Task: estimate the r2SCAN+U result for orthorhombic YMoO3 (space group Pnma).
Answer: density 6.25 g/cm³ and energy above competing phases -11 meV/atom

Task: estimate the r2SCAN+rVV10 result for orthorhombic CsBa2As5 (space group Cmc2_1).
Answer: density 5.17 g/cm³, energy above competing phases -1 meV/atom and cohesive energy 3.48 eV/atom

Q: What does r2SCAN+rVV10 give for cubic Hg2Ni2OF6 (space group Fd-3m)?
A: The density is 7.88 g/cm³, the energy above competing phases is -45 meV/atom and the cohesive energy is 3.60 eV/atom.

Task: estimate the r2SCAN+D4 result for rhombohedral La3C2 (space group R-3m).
Answer: density 5.69 g/cm³ and states at Fermi level 0.419 per eV per atom

Task: estimate the r2SCAN+rVV10 result for monoclinic CsCu2Ti2Te8 (space group Cm).
Answer: density 5.74 g/cm³, energy above competing phases 1 meV/atom, cohesive energy 3.60 eV/atom and states at Fermi level 0.22 per eV per atom

Task: estimate the r²SCAN result for HfVF6 (space group Fm-3m).
Answer: density 4.25 g/cm³, energy above competing phases 0 meV/atom and cohesive energy 5.73 eV/atom

Task: estimate the r²SCAN result for monoclinic ytterbium disilicate (space group C2/m).
Answer: density 6.14 g/cm³, energy above competing phases -31 meV/atom and cohesive energy 6.32 eV/atom
In the lab, Yb2Si2O7 (C2/m) shows a density of 5.95 g/cm³ (keiviite-(Yb), thortveitite type, single crystal, natural mineral, some Y substitution).

Q: What does r2SCAN+rVV10 give for KBaAsO4 (space group Pnma)?
A: The density is 4.52 g/cm³, the energy above competing phases is -16 meV/atom and the cohesive energy is 4.87 eV/atom.

Q: What does r²SCAN give for hexagonal CrMn6Ge6 (space group P6/mmm)?
A: The density is 7.42 g/cm³, the energy above competing phases is 56 meV/atom, the cohesive energy is 3.64 eV/atom and the states at Fermi level is 0.34 per eV per atom.

Q: What does r2SCAN+rVV10 give for Ca2MgBi2 (space group Cmc21)?
A: The density is 5.61 g/cm³, the energy above competing phases is -22 meV/atom and the cohesive energy is 3.16 eV/atom.

Task: estimate the r²SCAN result for ZrPd7As2 (space group I4/mmm).
Answer: density 9.92 g/cm³, energy above competing phases 11 meV/atom, cohesive energy 4.57 eV/atom and states at Fermi level 0.45 per eV per atom

Q: What does r²SCAN give for tetragonal Sc4In2O (space group I4/mmm)?
A: The density is 4.93 g/cm³, the energy above competing phases is 54 meV/atom, the cohesive energy is 4.65 eV/atom and the states at Fermi level is 0.19 per eV per atom.

Task: estimate the r2SCAN+rVV10 result for tetragonal CuGaSnSe4 (space group I-4).
Answer: density 5.49 g/cm³, energy above competing phases 12 meV/atom and cohesive energy 3.56 eV/atom
Experiment gives CuGaSnSe4 (tetragonal) a density of 5.49 g/cm³ (directly measured).

Task: estimate the revTPSS result for NiAs-type palladium monotelluride.
Answer: density 9.21 g/cm³ and states at Fermi level 0.51 per eV per atom
As measured, it has a density of 9.18 g/cm³ (kotulskite, nickeline type).

Task: estimate the r2SCAN+rVV10 result for orthorhombic K2HgTe2 (space group Ibam).
Answer: density 4.72 g/cm³, energy above competing phases -25 meV/atom and cohesive energy 2.40 eV/atom

Task: estimate the r2SCAN+rVV10 result for AgCu3In4Te8 (space group P1).
Answer: density 6.02 g/cm³, energy above competing phases 2 meV/atom and cohesive energy 3.21 eV/atom

Q: What does r2SCANh give for monoclinic Al35SiAs18P18 (space group Pm)?
A: The density is 3.09 g/cm³ and the energy above competing phases is 24 meV/atom.

Task: estimate the r2SCAN+rVV10 result for trigonal Ho2CF2 (space group P-3m1).
Answer: density 8.93 g/cm³ and energy above competing phases -106 meV/atom

Q: What does r2SCAN+rVV10 give for orthorhombic Hf2ZrGaN (space group Cmcm)?
A: The density is 10.74 g/cm³, the energy above competing phases is 5 meV/atom, the cohesive energy is 6.62 eV/atom and the states at Fermi level is 0.48 per eV per atom.

Q: What does r2SCAN+rVV10 give for rhombohedral As2Te2Se (space group R-3m)?
A: The density is 6.03 g/cm³, the energy above competing phases is 2 meV/atom and the cohesive energy is 2.82 eV/atom.

Q: What does r2SCAN+rVV10 give for tetragonal Zn2SiTe4 (space group I-42m)?
A: The density is 5.33 g/cm³, the energy above competing phases is 13 meV/atom and the cohesive energy is 2.93 eV/atom.

Q: What does r2SCAN+rVV10 give for monoclinic PbTi3O7 (space group P2_1/m)?
A: The density is 5.80 g/cm³, the energy above competing phases is -4 meV/atom and the cohesive energy is 6.47 eV/atom.
Measurements on it find a density of 5790 kg/m³ (monoclinic).

Q: What does r²SCAN give for PbPa15N16 (space group Im-3m) (no spin)?
A: The density is 13.23 g/cm³, the cohesive energy is 7.04 eV/atom and the states at Fermi level is 0.561 per eV per atom.

Task: estimate the r2SCAN+rVV10 result for tetragonal Ag2MgGeSe4 (space group I-4).
Answer: density 5.13 g/cm³, energy above competing phases 29 meV/atom and cohesive energy 3.40 eV/atom

Task: estimate the r2SCAN+D4 result for trigonal ZrNb2Te6 (space group P-31m) (non-spin-polarized).
Answer: density 6.76 g/cm³ and states at Fermi level 0.634 per eV per atom

Task: estimate the r²SCAN result for ZnIn2SnO6 (space group Ibca).
Answer: density 6.83 g/cm³, energy above competing phases 29 meV/atom and cohesive energy 4.41 eV/atom

Q: What does r2SCAN+rVV10 give for monoclinic AuW7Se16 (space group Cm)?
A: The density is 8.93 g/cm³, the energy above competing phases is 134 meV/atom, the cohesive energy is 4.82 eV/atom and the states at Fermi level is 0.16 per eV per atom.

Task: estimate the r²SCAN result for orthorhombic AgZnAl (space group Amm2).
Answer: density 7.08 g/cm³, energy above competing phases 37 meV/atom, cohesive energy 2.65 eV/atom and states at Fermi level 0.16 per eV per atom

Task: estimate the r²SCAN result for monoclinic Gd3Bi2O8 (space group Cm).
Answer: density 8.34 g/cm³, energy above competing phases 98 meV/atom and cohesive energy 5.62 eV/atom

Q: What does r²SCAN give for orthorhombic Fe2Zn (space group Fmmm)?
A: The density is 7.92 g/cm³, the energy above competing phases is 14 meV/atom, the cohesive energy is 3.59 eV/atom and the states at Fermi level is 0.53 per eV per atom.

Task: estimate the B3LYP result for tetragonal Ba7CaW8O32 (space group I-4).
Answer: density 6.05 g/cm³ and energy above competing phases 11 meV/atom

Q: What does r²SCAN give for rhombohedral Hf2ZnAl3 (space group R-3m)?
A: The density is 8.33 g/cm³, the energy above competing phases is -27 meV/atom, the cohesive energy is 4.69 eV/atom and the states at Fermi level is 0.33 per eV per atom.